Computed values

formula; symmetry; method; result
Rh4RuFe; No. 47; DFT (r2SCAN); "electrons per atom (filled shells, Fe 3d) 6.5; band centre from the Fermi level (filled shells, Fe 3d) -3.56 eV; electrons per atom (filled shells, Ru 4d) 7.1; band centre from the Fermi level (filled shells, Ru 4d) -3.08 eV; electrons per atom (filled shells, Rh 4d) 8.2; band centre from the Fermi level (filled shells, Rh 4d) -3.08 eV"
Mg3BaGeN4; No. 8; DFT (r2SCAN); "electrons per atom (filled shells, N 2p) 4.8; band centre from the valence band top (filled shells, N 2p) -1.83 eV"
TaTiB4; No. 119; DFT (r2SCAN); "electrons per atom (filled shells, Ti 3d) 2.9; band centre from the Fermi level (filled shells, Ti 3d) -3.76 eV; electrons per atom (filled shells, Ta 5d) 3.9; band centre from the Fermi level (filled shells, Ta 5d) -5.07 eV; electrons per atom (filled shells, B 2p) 2.5; band centre from the Fermi level (filled shells, B 2p) -6.14 eV"
Ga2Ir2Ti; No. 59; DFT (r2SCAN); "electrons per atom (filled shells, Ga 4p) 2.2; band centre from the Fermi level (filled shells, Ga 4p) -3.77 eV"
SrLaGa3O7; Cmm2; DFT (r2SCAN); "electrons per atom (filled shells, Ga 4p) 0.8; band centre from the valence band top (filled shells, Ga 4p) -2.80 eV; electrons per atom (filled shells, O 2p) 5.0; band centre from the valence band top (filled shells, O 2p) -1.63 eV"
BaGa2P4O14; No. 2; DFT (r2SCAN); "electrons per atom (filled shells, Ba 5p) 6.0; band centre from the valence band top (filled shells, Ba 5p) -10.20 eV; electrons per atom (filled shells, Ga 4s) 0.5; band centre from the valence band top (filled shells, Ga 4s) -7.39 eV; electrons per atom (filled shells, Ga 4p) 0.8; band centre from the valence band top (filled shells, Ga 4p) -5.24 eV"
AuAgHf; No. 107; DFT (r2SCAN); "electrons per atom (filled shells, Hf 5d) 3.2; band centre from the Fermi level (filled shells, Hf 5d) -3.07 eV; electrons per atom (filled shells, Ag 4d) 9.7; band centre from the Fermi level (filled shells, Ag 4d) -5.96 eV; electrons per atom (filled shells, Au 5d) 9.5; band centre from the Fermi level (filled shells, Au 5d) -5.72 eV"
PdCoGe2; No. 26; DFT (r2SCAN); "electrons per atom (filled shells, Co 3d) 8.0; band centre from the Fermi level (filled shells, Co 3d) -2.02 eV; electrons per atom (filled shells, Pd 4d) 9.2; band centre from the Fermi level (filled shells, Pd 4d) -3.93 eV; electrons per atom (filled shells, Ge 4s) 1.5; band centre from the Fermi level (filled shells, Ge 4s) -8.98 eV"
RuFeVGe; No. 216; DFT (r2SCAN); "electrons per atom (filled shells, V 3d) 3.9; band centre from the Fermi level (filled shells, V 3d) -2.60 eV; electrons per atom (filled shells, Fe 3d) 6.9; band centre from the Fermi level (filled shells, Fe 3d) -2.39 eV; electrons per atom (filled shells, Ru 4d) 7.5; band centre from the Fermi level (filled shells, Ru 4d) -3.23 eV"
BiYO3; No. 62; DFT (r2SCAN); "electrons per atom (filled shells, O 2p) 5.0; band centre from the valence band top (filled shells, O 2p) -2.46 eV"
BaSm2S4; Pnma; r2SCAN+rVV10; "electrons per atom (filled shells, Ba 5p) 6.0; band centre from the valence band top (filled shells, Ba 5p) -11.95 eV; electrons per atom (filled shells, Sm 5d) 1.8; electrons per atom (filled shells, S 3p) 4.9; band centre from the valence band top (filled shells, S 3p) -1.63 eV"
GaZn4Ag3; No. 123; DFT (r2SCAN); "electrons per atom (filled shells, Ga 4p) 2.7; band centre from the Fermi level (filled shells, Ga 4p) -4.38 eV"
CuHfSi; No. 139; DFT (r2SCAN); "electrons per atom (filled shells, Hf 5d) 3.3; band centre from the Fermi level (filled shells, Hf 5d) -2.37 eV; electrons per atom (filled shells, Cu 3d) 9.7; band centre from the Fermi level (filled shells, Cu 3d) -3.68 eV; electrons per atom (filled shells, Si 3p) 3.2; band centre from the Fermi level (filled shells, Si 3p) -3.53 eV"
ZnGa14Sn; P4/mmm; DFT (r2SCAN); "electrons per atom (filled shells, Sn 5s) 1.4; band centre from the Fermi level (filled shells, Sn 5s) -6.63 eV; electrons per atom (filled shells, Sn 5p) 2.3; band centre from the Fermi level (filled shells, Sn 5p) -4.31 eV"
SnCrPdO6; No. 102; DFT (r2SCAN); "electrons per atom (filled shells, Pd 4d) 7.8; band centre from the valence band top (filled shells, Pd 4d) -4.18 eV; electrons per atom (filled shells, Cr 3d) 3.9; band centre from the valence band top (filled shells, Cr 3d) -3.07 eV; electrons per atom (filled shells, Sn 5s) 0.6; band centre from the valence band top (filled shells, Sn 5s) -7.09 eV"
Nb3PSe3; No. 176; DFT (r2SCAN); "electrons per atom (filled shells, Nb 4d) 4.3; band centre from the Fermi level (filled shells, Nb 4d) -3.02 eV; electrons per atom (filled shells, P 3p) 3.6; band centre from the Fermi level (filled shells, P 3p) -4.13 eV; electrons per atom (filled shells, Se 4p) 4.3; band centre from the Fermi level (filled shells, Se 4p) -3.92 eV"
Mn4Nb3B7; No. 63; DFT (r2SCAN); "electrons per atom (filled shells, Nb 4d) 4.1; band centre from the Fermi level (filled shells, Nb 4d) -3.51 eV; electrons per atom (filled shells, Mn 3d) 5.8; band centre from the Fermi level (filled shells, Mn 3d) -2.50 eV; electrons per atom (filled shells, B 2p) 2.6; band centre from the Fermi level (filled shells, B 2p) -4.87 eV"
Zr4Ag3; I4/mmm; DFT (r2SCAN); "electrons per atom (filled shells, Zr 4d) 3.1; band centre from the Fermi level (filled shells, Zr 4d) -1.57 eV; electrons per atom (filled shells, Ag 4d) 9.7; band centre from the Fermi level (filled shells, Ag 4d) -5.39 eV"
PtRhMn2; No. 139; DFT (r2SCAN); "electrons per atom (filled shells, Mn 3d) 5.5; band centre from the Fermi level (filled shells, Mn 3d) -3.03 eV; electrons per atom (filled shells, Rh 4d) 8.5; band centre from the Fermi level (filled shells, Rh 4d) -2.33 eV; electrons per atom (filled shells, Pt 5d) 9.1; band centre from the Fermi level (filled shells, Pt 5d) -3.56 eV"
Ba4PdSn; C2/c; DFT (r2SCAN); "electrons per atom (filled shells, Sn 5p) 4.3; band centre from the Fermi level (filled shells, Sn 5p) -1.21 eV"
In6MgLa5; No. 71; DFT (r2SCAN); "electrons per atom (filled shells, In 5p) 2.1; band centre from the Fermi level (filled shells, In 5p) -1.74 eV"
Li6CoFeC2O14P2; No. 6; r2SCAN+U; "electrons per atom (filled shells, P 3p) 1.1; band centre from the valence band top (filled shells, P 3p) -6.97 eV; electrons per atom (filled shells, O 2p) 5.0; band centre from the valence band top (filled shells, O 2p) -4.71 eV"
La7Li8Ge10; No. 65; DFT (r2SCAN); "electrons per atom (filled shells, Ge 4p) 3.2; band centre from the Fermi level (filled shells, Ge 4p) -1.73 eV"
Zn3AgCa4; No. 25; DFT (r2SCAN); "electrons per atom (filled shells, Ag 4d) 9.9; band centre from the Fermi level (filled shells, Ag 4d) -5.23 eV; electrons per atom (filled shells, Zn 3d) 10; band centre from the Fermi level (filled shells, Zn 3d) -7.38 eV"